At the PBEsol level, Sr_Y in HfY2P3 [P-3m1] (1 of 8 replaced) shows a density of states within about 0.4 eV of the Fermi energy of 0.233 states/eV per atom. At the WC level, ordered Nb2CSi0.5Sn0.5 [P-6m2] shows a density of states within about 0.4 eV of the Fermi energy of 0.477 states/eV per atom. At the PBEsol level, neutral V_Zn in ordered Mg2.5Zn0.5In [C2/m] (supercell size: 32 atoms) shows a density of states within about 0.4 eV of the Fermi energy of 0.381 states/eV per atom. According to HISS, Fe11Si5 [Pm-3m] has a density of states within about 0.4 eV of the Fermi energy of 0.277 states/eV per atom, a spin polarization near the Fermi level of -22.67 % and a largest atomic spin magnetic moment of 3.224 μB. At the r2SCAN level, Al3Co2Ir [P4/mmm] shows a density of states within about 0.4 eV of the Fermi energy of 0.281 states/eV per atom, a spin polarization near the Fermi level of 40.11 % and a largest atomic spin magnetic moment of 0.379 μB. According to r2SCAN, Hf2ZrFe9 [R-3m] has a density of states within about 0.4 eV of the Fermi energy of 0.496 states/eV per atom, a spin polarization near the Fermi level of -18.06 % and a largest atomic spin magnetic moment of 2.621 μB. At the LDA level, In_Cu in AlCuPt2 [P4/mmm] (1 of 8 replaced) shows a density of states within about 0.4 eV of the Fermi energy of 0.220 states/eV per atom. At the PBEsol level, neutral Sn_i in SnInSe3 [P-1] (supercell size: 30 atoms) (remark: doubtful: the average over energy may be far from the value at the Fermi level itself, and can even change the other way) shows a density of states within about 0.4 eV of the Fermi energy of 0.216 states/eV per atom. According to PBEsol, V2Nb2TiB6 [Cmmm] has a density of states within about 0.4 eV of the Fermi energy of 0.261 states/eV per atom. According to HSE06, Sn3GaCuO8 [Cm] has a density of states within about 0.4 eV of the Fermi energy of 0.065 states/eV per atom. According to r²SCAN+SOC, Zn2Ag3Sc [P6_3/mmc] has a density of states within about 0.4 eV of the Fermi energy of 0.481 states/eV per atom. At the r2SCAN level, Zr_Nb (14-fold site) in Nb3N [Pnma] (1 of 24 replaced) shows a density of states within about 0.4 eV of the Fermi energy of 0.502 states/eV per atom. According to r2SCAN, Cd_Pd in CuNi2PdSc4 [R-3m] (1 of 4 replaced) has a density of states within about 0.4 eV of the Fermi energy of 0.664 states/eV per atom. At the r2SCAN level, Zr substituting for Ta in TaMn4Al3 [P4/mmm] (1 in 4) (remark: doubtful: the cells may be in different spin or electronic states, so their differences needn't come from the stated change) shows a density of states within about 0.4 eV of the Fermi energy of 0.642 states/eV per atom, a spin polarization near the Fermi level of -21.93 %, a total spin magnetic moment of the cell of 39.82 μB and a largest atomic spin magnetic moment of 3.272 μB. At the r2SCAN level, neutral V_Sr in PtYCa2Sr [P4/mmm] (supercell size: 30 atoms) shows a density of states within about 0.4 eV of the Fermi energy of 0.757 states/eV per atom. At the vdW-DF3-opt2 level, VMoNi12InGa [I4mm] shows a density of states within about 0.4 eV of the Fermi energy of 0.783 states/eV per atom. According to rVV10, Cu4Mg2Ca [I4/mmm] has a density of states within about 0.4 eV of the Fermi energy of 0.381 states/eV per atom. According to r2SCAN, neutral V_Y (next to 2 P, 1 S and 3 Se) in Y8P3Se4S [R-3m] (supercell size: 32 atoms) has a density of states within about 0.4 eV of the Fermi energy of 0.311 states/eV per atom. At the HSE12s level, neutral B_i in CrTa3 [P4/mmm] (supercell size: 32 atoms) shows a density of states within about 0.4 eV of the Fermi energy of 0.848 states/eV per atom. According to AM05, a neutral In interstitial in Mg2In9Ga [P4/mmm] (24-atom cell) (remark: doubtful) has a density of states within about 0.4 eV of the Fermi energy of 0.391 states/eV per atom. At the PBEsol level, Ga9AuCu11Mg3Ca6 [C222] shows a density of states within about 0.4 eV of the Fermi energy of 0.464 states/eV per atom. At the PBEsol level, VTi2Si3 [Amm2] shows a density of states within about 0.4 eV of the Fermi energy of 0.680 states/eV per atom. According to PBEsol, F substituting for O (site 1 of 2) in CaNi4O8 [R-3m] (1 in 16) (remark: doubtful: the moment doesn't fit the electron count, so bands are partly filled on this k-mesh) has a density of states within about 0.4 eV of the Fermi energy of 0.497 states/eV per atom, a spin polarization near the Fermi level of 45.84 %, a total spin magnetic moment of the cell of 4.834 μB and a largest atomic spin magnetic moment of 1.252 μB. At the PBEsol level, neutral Al_Ti in Al6CrTi [P4/mmm] (supercell size: 32 atoms) shows a density of states within about 0.4 eV of the Fermi energy of 0.465 states/eV per atom, a spin polarization near the Fermi level of 11.37 %, a total spin magnetic moment of the cell of 6.405 μB and a largest atomic spin magnetic moment of 1.820 μB.